Calculated properties

When TlGaSeTe [Cm] is calculated with TPSS, the calculated E<sub>gap</sub> is 0.00 eV. We ran LAK on Pb<sub>3</sub>SeO<sub>6</sub> [Cmcm] (remark: doubtful: it includes the strain energy of another functional's geometry) and found that its formation enthalpy is -1.25 eV/atom. When InGaSe2 [P63mc] is calculated with r2SCAN+rVV10, the directionally averaged hole effective mass (harmonic mean) is 0.247 m₀, the G<sub>Hill</sub> is 17.14 GPa, the Hill Young's modulus E<sub>H</sub> is 43.03 GPa, the elastic modulus C<sub>11</sub> is 83.18 GPa and the elastic modulus C<sub>12</sub> is 24.86 GPa. In the lab, Mg2Si (Fm-3m) shows a smallest direct gap of 2.1 eV (fluorite, Γ15 to Γ1 transition, from optical spectra). We ran DFT (r2SCAN) on Mg2Si [Fm-3m] and found that its calculated min. direct gap is 2.493 eV.